DFT results

crystal, system, theory, remark, transition-state energy relative to the separated reactants [eV], Ea from the adsorbed state [eV], "reaction energy before product desorption, relative to the separated reactants [eV]", ΔE_rxn (separated reactants → separated products) [eV]
amorphous SiO2 with 4.1 OH/nm², "reaction O-[C3H9Si]* + Hf(NO3)4 → O-Hf(NO3)3* + [C3H9Si]NO3 at a full inhibitor layer of (dimethylamino)trimethylsilane (bound by SiMe3(NMe2) + H* → SiC3H9* + C2H7N; 2.8 per nm²), less one molecule per cell,, 1.45 nm² cell", rev-vdW-DF2//r2SCAN+rVV10, not checked against measurements; one patch of a glass that a learned potential made; the slab has a lower form, 1.25, 2.02, -0.14, -0.02